Computed values

At the HSE06 level, N on O's site next to N on O's site in bixbyite In2O3 (Ia-3) (charge +2, spin 1, about C2 symmetry, nucleus: In with 6 O at 2.12 to 2.23 Å, 4.83 Å from the atom with the most spin, mean of 2 alike) (remark: the sign means little, as η is near 1) shows a quadrupolar coupling constant C_Q of ¹¹⁵In of -105 MHz and an electric field gradient asymmetry parameter of 0.98.